Computed values

Y5ZrN6 (yttrium zirconium nitride) (C2/m, #12) by r2SCAN meta-GGA → imaginary dielectric function ε2 (interband only) at 3 eV 4.9, imaginary dielectric function ε2 (interband only) at 5 eV 3.5
Co2PdPt9 (P4/mmm) by r2SCAN meta-GGA → μ_0M_s 0.46 T, spin polarisation at the Fermi level -12 %